Computed values

Calculations on the substitutional-interstitial Ti-C pair (Ti on the Al site) in tetragonal Al2 Cu1 (I4/mcm) (θ phase structure, 96-site supercell, 1.94 Å apart, sharing 1 host neighbour, C beside 3 Al) with r2SCAN yield a d_min(C-Al) of 1.95 Å.